DFT results

Calculations on Al1 N3 Sc2 (001) [No. 139] (slab thickness = 6.5 Å) with DFT (PBE) yield a VBM depth below vacuum of 3.0 eV.
When InP (F-43m) is measured, the surface energy is 0.86 J/m² (single crystal, (110) face, indentation bend fracture). With PBEsol+D3(BJ), we obtain for the (11-20) surface of wurtzite InP [P63mc] (8.4 Å film) (remark: doubtful: it includes the strain energy of another functional's geometry) a surface formation energy of 0.8 J/m².
Calculations on a neutral Ge vacancy (next to 5 Ge, 4 Mo and 1 W) in WMo3Ge4Si4 [P4mm] (24-atom cell) with DFT (r2SCAN) yield a density of electronic states g(E) within roughly 0.4 eV on either side of the Fermi level of 0.375 states/eV per atom.
With DFT (r2SCAN), we obtain for a boron-on-carbon substitution (site 1 of 2) in C1 Ge2 Si3 [No. 8] (1 of 6 replaced) a ΔE$_{sub}$ of -0.6 eV.
Calculations on Co1 Mn1 O6 Sn2 [No. 146] with SevenNet-l3i5 (machine-learned potential) (remark: not the ground state) yield a bulk modulus B$_0$ of 142 GPa.
Calculations on a neutral nickel antisite on the silicon site in fluorite-type NiSi$_2$ (24-atom supercell) with DFT (PBE) yield an average outward displacement of the defect's nearest neighbors of 0.099 Å and a largest host-atom relaxation distance of 0.119 Å.
With DFT (PBEsol), we obtain for a neutral missing gallium atom in hexagonal InGaO$_3$ (30-atom supercell) a net spin magnetisation per cell of 2.999 μB and a largest local spin magnetic moment μ$_{spin}$ of 0.422 μB.
With DFT (PBEsol), we obtain for In1 O6 Sc3 [No. 146] a formation energy of -3.1 eV atom⁻¹.
With PBE+D3(BJ), we obtain for an ultrathin sheet of ordered Sb$_2$Se$_{1.5}$Te$_{1.5}$ [No. 8] (2 ML) an average nearest-neighbor distance ⟨d$_{NN}$⟩ of 2.883 Å, a thickness between the outermost atoms of 17.10 Å and an average interlayer spacing of 9.751 Å.
Calculations on a neutral Ge vacancy (4-fold site) in Ge3Si3N8 [R-3m] (28-atom cell) with DFT (r2SCAN) (remark: doubtful) yield a net spin magnetisation per cell of 2 μB.
With DFT (PBEsol), we obtain for Bi substituting for Zn in ZnWO4 [P2/c] (1 in 4) a net spin magnetisation per cell of 0.970 μB and a largest local spin magnetic moment μ$_{spin}$ of 0.231 μB.
Calculations on a neutral cadmium antisite on the aluminum site in Al3 Cd1 Ga1 O8 Zn1 [No. 160] (28-atom supercell) with DFT (r2SCAN) yield a calculated largest energy gap near the Fermi level of 2.826 eV and a calculated gap between the highest occupied and lowest unoccupied levels of 0.000 eV.